Relaxed structures from a DFT study of the reaction GeH4(g) → GeH3* + H* (dissociative adsorption) at the two atoms of one dimer (bare Si and bare Si) on clean Si(001)-2×1, with one P atom in the nearest like top site that isn't bonded to the site

They can include metastable forms and reference structures, such as a clean host or a free molecule. Learned potentials proposed many of the starting structures, and made any amorphous part.

A slab (GeH36PSi111, net moment 1 μB), relaxed in r2SCAN+rVV10 with the first 64 atoms held:
149
Lattice="15.3748 0 0 0 15.3748 0 0 0 25" pbc="T T F"
H 1.922 0.789 6
H 5.766 0.789 6
H 9.609 0.789 6
H 13.453 0.789 6
H 1.922 3.055 6
H 5.766 3.055 6
H 9.609 3.055 6
H 13.453 3.055 6
H 1.922 4.633 6
H 5.766 4.633 6
H 9.609 4.633 6
H 13.453 4.633 6
H 1.922 6.899 6
H 5.766 6.899 6
H 9.609 6.899 6
H 13.453 6.899 6
H 1.922 8.476 6
H 5.766 8.476 6
H 9.609 8.476 6
H 13.453 8.476 6
H 1.922 10.742 6
H 5.766 10.742 6
H 9.609 10.742 6
H 13.453 10.742 6
H 1.922 12.32 6
H 5.766 12.32 6
H 9.609 12.32 6
H 13.453 12.32 6
H 1.922 14.586 6
H 5.766 14.586 6
H 9.609 14.586 6
H 13.453 14.586 6
Si 1.922 1.922 6.968
Si 5.766 1.922 6.968
Si 9.609 1.922 6.968
Si 13.453 1.922 6.968
Si 1.922 5.766 6.968
Si 5.766 5.766 6.968
Si 9.609 5.766 6.968
Si 13.453 5.766 6.968
Si 1.922 9.609 6.968
Si 5.766 9.609 6.968
Si 9.609 9.609 6.968
Si 13.453 9.609 6.968
Si 1.922 13.453 6.968
Si 5.766 13.453 6.968
Si 9.609 13.453 6.968
Si 13.453 13.453 6.968
Si 0 1.922 8.327
Si 3.844 1.922 8.327
Si 7.687 1.922 8.327
Si 11.531 1.922 8.327
Si 0 5.766 8.327
Si 3.844 5.766 8.327
Si 7.687 5.766 8.327
Si 11.531 5.766 8.327
Si 0 9.609 8.327
Si 3.844 9.609 8.327
Si 7.687 9.609 8.327
Si 11.531 9.609 8.327
Si 0 13.453 8.327
Si 3.844 13.453 8.327
Si 7.687 13.453 8.327
Si 11.531 13.453 8.327
Si 3.879 0.001 9.697
Si 7.648 -0.001 9.692
Si 11.567 0 9.681
Si 15.325 0.001 9.679
Si 3.887 3.844 9.67
Si 7.654 3.845 9.672
Si 11.583 3.842 9.682
Si 15.339 3.844 9.694
Si 3.877 7.686 9.694
Si 7.647 7.69 9.687
Si 11.572 7.688 9.674
Si 15.325 7.686 9.677
Si 3.892 11.531 9.676
Si 7.649 11.53 9.677
Si 11.567 11.532 9.693
Si 15.338 11.531 9.693
Si 1.902 0.001 10.944
Si 1.94 3.843 10.939
Si 9.615 3.845 10.922
Si 1.901 7.686 10.942
Si 9.617 7.702 10.931
Si 1.94 11.532 10.938
Si 9.598 11.53 10.947
Si 9.613 15.364 10.949
Si 13.445 0.004 11.137
Si 5.769 3.844 11.112
Si 13.446 7.683 11.133
Si 5.772 11.53 11.13
Si 5.769 0.001 11.163
Si 13.455 3.845 11.162
Si 5.767 7.686 11.155
Si 13.452 11.528 11.159
Si 9.639 1.925 12.239
Si 9.652 5.771 12.219
Si 1.924 1.924 12.271
Si 1.92 5.763 12.268
Si 1.92 9.611 12.266
Si 9.616 9.611 12.268
Si 9.601 13.447 12.278
Si 1.922 13.451 12.27
Si 5.764 1.95 12.549
Si 5.767 5.742 12.542
Si 13.441 1.917 12.564
Si 13.432 5.774 12.562
Si 5.773 9.616 12.552
Si 13.442 9.593 12.554
Si 5.77 13.439 12.557
Si 13.45 13.462 12.552
Si 7.83 2.045 13.744
Si 7.849 5.665 13.709
Si 0.105 1.812 13.806
Si 11.393 1.849 13.795
Si 3.739 2.04 13.809
Si 3.74 5.649 13.801
Si 0.099 5.872 13.801
Si 11.384 5.876 13.794
Si 0.102 9.497 13.801
Si 11.418 9.476 13.815
Si 3.74 9.724 13.796
Si 7.815 9.689 13.781
Si 3.739 13.338 13.803
Si 7.793 13.342 13.818
Si 11.42 13.541 13.802
Si 0.105 13.563 13.804
Si 2.866 0 14.533
Si 0.982 3.844 14.542
Si 2.864 7.688 14.522
Si 0.98 11.528 14.538
Si 10.548 11.507 14.535
Si 8.675 0.009 14.557
Si 8.645 7.668 14.677
Si 10.696 3.861 14.788
P 8.387 3.866 15.049
Si 10.89 0.004 15.207
Si 8.325 11.504 15.25
Si 0.645 0 15.262
Si 3.21 3.848 15.275
Si 0.646 7.684 15.253
Si 10.942 7.672 15.308
Si 3.208 11.528 15.265
H 5.787 6.379 16.431
H 7.923 7.642 16.363
H 5.79 8.913 16.48
Ge 6.445 7.636 16.971
H 6.667 7.604 18.472
